Hg2SeTe (P-4m2), Cl substituting for Te, 25% Cl by DFT (r2SCAN) -> lattice constant a 4.534 Å, lattice parameter c 12.74 Å, avg. dopant–NN distance (4 neighbors) 2.952 Å, relative change in volume per atom 0.854 %